Simulation summary

| Compound | Symmetry | Case | Theory | Result |
|---|---|---|---|---|
| TaCoAg intermetallic | Cmcm, orthorhombic | +1.6% uniaxial strain along [010] | r2SCAN meta-GGA | DOS near EF (about ±0.2 eV) 0.563 states/eV per atom; elastic strain energy 1.653 meV per atom; uniaxial stress (tension positive) 2.298 GPa |
| Pd6NiAl intermetallic | P4/mmm, tetragonal | - | PET-OMat-S (machine-learned potential) | volume 14.6 Å³ per atom |
| SrEu4Mg intermetallic | P4/mmm, tetragonal | - | DFT (PBEsol) | magnetization M 5.02 μB/atom |
| Nb5Ni2 intermetallic | I4/mmm, tetragonal | at 16 GPa | r2SCAN meta-GGA | unit-cell edge length a 3.146 Å; c 20.92 Å; calculated density 9.333 g/cm3; avg. NN distance rNN 2.635 Å; shortest center-to-vertex distance in the Ni coordination polyhedron 2.545 Å; longest center-to-vertex distance in the Ni coordination polyhedron 2.567 Å |